DFT results

Formula; Space group; Theory; Remark; Result
CaScO2Cl; C2/m; HSE06; -; calculated E_gap 6.46 eV
Eu2RuH6; Fm-3m; r2SCAN; -; formation energy from the elements -0.68 eV per atom
NaGdF4; P3; r2SCAN; -; mean atomic volume 12.5 Å^3/atom
Eu2(CN2)F2; P-3m1; r2SCAN; the magnetic order is undecided; net magnetic moment μ 2.00 Bohr magnetons per atom
AgBi2O2Br3; I4/mmm; r²SCAN+rVV10; -; mean atomic volume 22.1 Å^3/atom
Ag2ZnGeTe4; I-42m; HSE06; -; calculated min. direct gap 0.34 eV
Y2Te3; P-3m1; HSE06; -; calculated min. direct gap 2.47 eV
Be4B; P4/nmm; r2SCAN; -; calculated E_gap 0.00 eV
Zr2TiPb; P4_2/mmc; PBE; -; "largest atom-resolved magnetic moment 0.25 μB; magnetization 0.07 T; abs((N_↑ − N_↓)/(N_↑ + N_↓)) at EF 9 %; FM stabilisation energy against the most favourable competing order 1 meV per magnetic atom"
CsHfF5; P4/mmm; PBE0; -; calculated E_gap 9.46 eV
AgTi3S6; P-31c; r2SCAN; -; mean atomic volume 19.6 Å^3/atom
Cs2C(CN); I4/mmm; HSE06; -; calculated min. direct gap 3.76 eV
Ni2CoSe4; C2/m; r2SCAN; -; net magnetic moment μ 0.00 Bohr magnetons per atom
Sc2Ni2Ga; Immm; r2SCAN; -; net magnetic moment μ 0.00 Bohr magnetons per atom
TlYSnS3; P3m1; r2SCAN; -; mean atomic volume 26.2 Å^3/atom
Pb3Te2Se; Imm2; HSE06 with spin-orbit coupling; -; "Eg,dir − Eg (HSE06+SOC) 0.02 eV; SOC-induced band gap narrowing (HSE06) 0.72 eV"